When a neutral Cd vacancy in hexagonal cadmium selenide (at the Cd-rich extreme) is calculated with r²SCAN+rVV10, the ΔE_f is 3.78 eV.
We ran DFT (r2SCAN) on Sr3Ge2N2 (P21/m, no. 11) and found that its particle elongation (Gibbs–Wulff construction) is 1.29, its Wulff shape flatness is 1.04, its percentage of total facet area from the dominant form in the equilibrium morphology is 22 %, its ⟨γ⟩_Wulff is 0.81 J m-2, its formation energy at a particle size of 5 nm is -0.665 eV atom⁻¹ and its sphericity (Wulff construction) is 0.93.
When Zr3Mg2O8 (C2/m, no. 12) is calculated with DFT (r2SCAN), the ρ is 4.44 g/cm^3, the energy above the convex hull of competing phases is 181 meV/atom and the cohesive energy per atom is 6.65 eV atom⁻¹.
When defect chalcopyrite CdAl2Te4 (I-4) is calculated with DFT (r2SCAN), the ΔH_f is -0.58 eV atom⁻¹.
We ran r²SCAN+rVV10 on Ti2Li2Sb2O (I4/mmm, no. 139) and found that its total magnetic moment per atom is 0.00 μB/atom.
We ran DFT (r2SCAN) on BeZnGe2N4 (I-4, no. 82) and found that its shear elastic modulus is 124 GPa and its Young's modulus of elasticity is 308 GPa.
When the (101) facet of Mo2NbO6 (P42/mnm, no. 136) is calculated with DFT (PBEsol), the surface formation energy is 1.64 J m-2.
We ran hybrid DFT (HSE06) on Be4CdTe5 (I-4m2, no. 119) and found that its theoretical smallest direct band-gap energy E_g,dir is 2.48 eV.
When GaSc3O6 (Ia-3, no. 206) is calculated with DD-r²SCANH with spin-orbit coupling, the lowest direct band-to-band transition energy minus band gap in DD-r2SCANH is 0.00 eV.
When Cu2MgSiSe3S (Cm) is calculated with DFT (r2SCAN), the shear elastic modulus is 28 GPa and the Young's modulus of elasticity is 73 GPa.
When the (001) facet of Ni2SrGe2 (I4/mmm, no. 139) (slab: large) is calculated with BEEF-vdW, on RPBE's structures, the adsorption energy ΔE_S calculated with the BEEF-vdW functional is -2.99 eV.
When Ir3Zr2Si5 (Ibam, no. 72) is calculated with DFT (r2SCAN), the atomic volume is 15.7 Å³/atom.